Computed values

[LAK on r2SCAN geometries] amorphous InZnO_x (In/Zn = 1/1), O atom (bonded to 3 In; to 4 In without the defect; 3.91 Å from the defect) at an O vacancy holding two H (charge +2; as one H on metal and a hydroxyl; the missing O was bonded to 2 In and 2 Zn; nearest metals Zn at 1.9 Å, In at 2.1 Å, Zn at 2.6 Å, In at 3.0 Å and In at 3.6 Å) (remark: such values missed their lab check; a learned potential made the glass): quadrupole coupling C_Q of ¹⁷O = 4.11 MHz
[r²SCAN] amorphous Ga-Zn oxide (Ga:Zn = 1:2), O atom (bonded to 1 Ga and 2 Zn; 3.38 Å from the defect) at an O vacancy (charge +2; the missing O was bonded to 4 Zn; nearest metals Zn at 2.4 Å, Zn at 2.5 Å, Zn at 2.7 Å, Zn at 2.8 Å and Zn at 3.2 Å) (remark: such values missed their lab check; a learned potential made the glass): quadrupole coupling C_Q of ¹⁷O = 4.95 MHz, field-gradient asymmetry η = 0.65
[r²SCAN] amorphous InZnO_x (In/Zn = 2/1), O atom (bonded to 3 In and 1 Zn; 2.78 Å from the defect) at an O vacancy with one H 3.3 Å away (charge -1; as H on metal; the missing O was bonded to 3 In and 1 Zn; the metals nearest to the vacant site are In at 1.8 Å, In at 1.9 Å, In at 2.0 Å, In at 3.4 Å and In at 3.5 Å) (remark: such values missed their lab check; a learned potential made the glass; metals trap two of the electrons, and in HSE06 such forms are almost never as stable as charge +1): quadrupole coupling C_Q of ¹⁷O = 1.47 MHz, field-gradient asymmetry η = 0.65
[LAK on r2SCAN geometries] amorphous In-Ga-Zn oxide (In:Ga:Zn = 2:1:3), O atom (bonded to 2 In and 2 Zn; 2.78 Å from the defect) at an O vacancy holding one H (charge +1; as H on metal; the missing O was bonded to 2 In and 2 Zn; nearest metals Zn at 1.8 Å, In at 2.0 Å, In at 2.5 Å, Zn at 2.7 Å and In at 3.5 Å) (remark: such values missed their lab check; a learned potential made the glass): quadrupole coupling C_Q of ¹⁷O = -2.16 MHz
[HSE06 on r2SCAN geometries] a-InGaZnO (In:Ga:Zn = 1:4:1), O atom (bonded to 2 Ga and 1 Zn; 3.99 Å from the defect) at an O vacancy with one H 2.6 Å away (charge -1; as H on metal; the missing O was bonded to 1 In and 2 Ga; the metals nearest to the vacant site are Ga at 1.4 Å, In at 1.9 Å, Ga at 2.1 Å, Zn at 3.1 Å and Ga at 3.4 Å) (remark: such values missed their lab check; a learned potential made the glass; metals trap two of the electrons, and in HSE06 such forms are almost never as stable as charge +1): quadrupole coupling C_Q of ¹⁷O = 5.67 MHz
[HSE06 on r2SCAN geometries] a-InGaZnO (In:Ga:Zn = 1:1:2), O atom (bonded to 4 Zn; 3.53 Å from the defect) at an O vacancy (charge 0; the missing O was bonded to 1 In, 1 Ga and 2 Zn; nearest metals Zn at 1.8 Å, In at 1.9 Å, Zn at 1.9 Å, Ga at 2.5 Å and Zn at 3.4 Å) (remark: such values missed their lab check; a learned potential made the glass; the sign means little, as η is near 1): quadrupole coupling C_Q of ¹⁷O = 0.65 MHz
[r²SCAN] amorphous-phase InGaZnO4, O atom (bonded to 1 In, 1 Ga and 3 Zn; 2.65 Å from the defect) at an O vacancy holding one H (charge -1; as H on metal; the missing O was bonded to 1 Ga and 3 Zn; nearest metals Zn at 1.6 Å, Zn at 1.8 Å, Ga at 1.9 Å, Zn at 2.0 Å and In at 3.4 Å) (remark: such values missed their lab check; a learned potential made the glass; metals trap two of the electrons, and in HSE06 such forms are almost never as stable as charge +1): quadrupole coupling C_Q of ¹⁷O = -2.27 MHz, field-gradient asymmetry η = 0.80
[HSE06 on r2SCAN geometries] a-InGaZnO (In:Ga:Zn = 4:1:1), O atom (bonded to 2 Ga and 2 Zn at 1.83 to 2.41 Å), quenched sample no. 5, free of defects (remark: such values missed their lab check; a learned potential made the glass): quadrupole coupling C_Q of ¹⁷O = -4.18 MHz
[HSE06 on r2SCAN geometries] amorphous InZnO_x (In/Zn = 1/2), O atom (bonded to 3 In at 2.10 to 2.19 Å), quenched sample no. 6, free of defects (remark: such values missed their lab check; a learned potential made the glass): quadrupole coupling C_Q of ¹⁷O = 3.76 MHz
[LAK on r2SCAN geometries] amorphous In-Ga oxide (In:Ga = 1:2), O atom (bonded to 3 Ga; 3.73 Å from the defect) at interstitial H (charge -1; as a hydroxyl; nearest metals Ga at 2.5 Å, Ga at 2.6 Å, In at 2.6 Å, Ga at 2.8 Å and In at 2.8 Å) (remark: such values missed their lab check; a learned potential made the glass; metals trap two of the electrons, and in HSE06 such forms are almost never as stable as charge +1; includes a lasting rearrangement of the glass): quadrupole coupling C_Q of ¹⁷O = 4.45 MHz
[r²SCAN] a-InGaZnO (In:Ga:Zn = 5:1:3), O atom (bonded to 2 In and 2 Zn; 2.97 Å from the defect) at an O vacancy (charge +2; the missing O was bonded to 1 In, 1 Ga and 1 Zn; nearest metals Ga at 1.8 Å, Zn at 2.1 Å, In at 2.4 Å, Zn at 3.3 Å and In at 3.4 Å) (remark: such values missed their lab check; a learned potential made the glass): quadrupole coupling C_Q of ¹⁷O = 3.71 MHz, field-gradient asymmetry η = 0.73
[r²SCAN] amorphous InZnO_x (In/Zn = 5/1), O atom (bonded to 4 In at 2.07 to 2.36 Å) (the lower in coupling of 2 such), quenched sample no. 3, free of defects (remark: such values missed their lab check; a learned potential made the glass): quadrupole coupling C_Q of ¹⁷O = 2.13 MHz, field-gradient asymmetry η = 0.64
[HSE06 on r2SCAN geometries] a-InGaZnO (In:Ga:Zn = 1:2:1), O atom (bonded to 1 In, 1 Ga and 1 Zn; 1.64 Å from the defect) at an O vacancy holding two H (charge +2; as one H on metal and a hydroxyl; the missing O was bonded to 1 In, 1 Ga and 1 Zn; nearest metals Zn at 1.9 Å, Ga at 2.1 Å, In at 2.9 Å, Ga at 3.3 Å and Ga at 3.3 Å) (remark: such values missed their lab check; a learned potential made the glass): quadrupole coupling C_Q of ¹⁷O = -4.38 MHz
[r²SCAN] amorphous InGaO_x (In/Ga = 1/5), O atom (bonded to 3 Ga; 2.92 Å from the defect) at an O vacancy (charge 0; the missing O was bonded to 3 Ga; nearest metals Ga at 1.5 Å, Ga at 1.8 Å, Ga at 2.4 Å, Ga at 2.9 Å and In at 3.6 Å) (remark: such values missed their lab check; a learned potential made the glass): quadrupole coupling C_Q of ¹⁷O = 5.14 MHz, field-gradient asymmetry η = 0.62
[HSE06 on r2SCAN geometries] amorphous GaZnO_x (Ga/Zn = 1/1), O atom (bonded to 1 Ga and 2 Zn; 3.34 Å from the defect) at an O vacancy (charge +2; the missing O was bonded to 4 Zn; nearest metals Zn at 2.3 Å, Zn at 2.5 Å, Zn at 2.7 Å, Zn at 2.7 Å and Ga at 3.3 Å) (remark: such values missed their lab check; a learned potential made the glass): quadrupole coupling C_Q of ¹⁷O = 5.68 MHz
[HSE06 on r2SCAN geometries] amorphous In-Ga-Zn oxide (In:Ga:Zn = 2:1:2), O atom (bonded to 1 In and 2 Zn; to 2 In and 2 Zn without the defect; 3.78 Å from the defect) at an O vacancy holding two H (charge +2; as one H on metal and a hydroxyl; the missing O was bonded to 3 In and 1 Zn; nearest metals Zn at 1.9 Å, In at 2.1 Å, In at 2.2 Å, Ga at 3.7 Å and In at 3.8 Å) (remark: such values missed their lab check; a learned potential made the glass; the sign means little, as η is near 1): quadrupole coupling C_Q of ¹⁷O = -3.69 MHz